Computed values

Ta2PdTeS2Se3, 2D sheet
functional: PBEsol
remark: doubtful: it includes the strain energy of another functional's geometry
enthalpy of mixing from the two-dimensional end members PdTa2S3Se3 and PdTa2Te3Se3 of the same structure type: -3.463 meV/atom